Computed values

Within r²SCAN+rVV10, the reaction Si-H* + SiH2I2 → Si-I* + SiH3I on Si(100)-2×1:H, with a single H on every dimer atom (A = 1.18 nm² per cell) is found to have a length of the new Si-I bond in the product of 2.48 Å.